- Sb3AsTe3 (R-3m, #166), neutral Te vacancy defect (Vac(Te)): DFT-r2SCAN net moment change per monovacancy (ΔM_vac) 0.00 μB